With DFT (r2SCAN), we obtain for monoclinic ordered Zr₀.₅Ti₀.₅Ge in P2/m, monoclinic a mean bond length between the Zr site and its 12 nearest neighbours of 3.007 Å.